{"compound": "MgO", "system": "hydrogen–vacancy defect pair (H_i–V_O), charge +1, Oh symmetry", "method": "HSE06 at r2SCAN's lattice", "remark": "the H fills the vacancy", "average distance between the defect H atom and 6 neighboring Mg atoms [Å]": 2.201}